Simulation summary

Zr4CoPd4Sn4 (P-43m) | r²SCAN+rVV10 | density: 8.49 g/cm³ | energy above competing phases: 61 meV/atom | cohesive energy: 5.40 eV/atom | states at Fermi level: 0.20 per eV per atom